Within DFT-HSE06, Fe2PtPdNi2 (space group P4/mmm) (remark: doubtful: it relaxed to a cell whose proportions differ from the given one's by over 8%) is found to have a K0 of 179 GPa.